{"compound": "surface reaction NiCl2(ads) → NiCl(ads) + Cl(ads) on Al/Ni-terminated NiAl(110) initially covered with 12.8 H adatoms per nm²", "system": "0.94 nm² cell", "method": "optB88-vdW//rev-vdW-DF2", "remark": "the same calculation in rev-vdW-DF2 missed its lab check on clean surfaces' barriers; the layer rearranges into a higher form than its reference, and a lower one may exist; the barrier may be too high, as the path starts above the reactants' lowest state; the saddle has no imaginary mode on a rigid slab", "activation barrier relative to the adsorbed reactant [eV]": 0.46}